Simulation summary

C on Si's site near the interface of SiO2 on the polar faces of 4H-SiC (model 3) (3.8 Å into the 4H-SiC from interface 2, the C face, (000-1), of 4H-SiC against SiO2, at a site bonded to 4 C) was studied in HISS (remark: one site in one model; shallow levels aren't counted), where its most stable charge state from the VBM to the CBM of 4H-SiC equals 0.00 e.